Calculated properties

A surface Zn atom (bonded to 5 O; 1.3 Å below the adsorbate-free surface's top heavy atom) beside the adsorbed product of the step O-H* + O-GaMe2* → (O)2GaMe* + CH4 (earlier: GaMe3 binds at O-H and loses Me as CH4) on OH-terminated amorphous InGaZnO4 (6.9 OH nm⁻²) (adsorbed at a surface density of 0.86 × 10¹⁴ per cm²) was studied in HSE06 ΔSCF on r2SCAN+rVV10 geometries (remark: its lab check passed, but had no case like this; one small patch, and a learned potential made the glass; the surface is metastable, as it has a lower form; its calibration, in a metal, may not carry over; the product may have lower forms), where its core-level Zn 2p3/2 binding energy (from the vacuum level of the adsorbate-free surface, calibrated to one measured line) equals 1026.18 eV.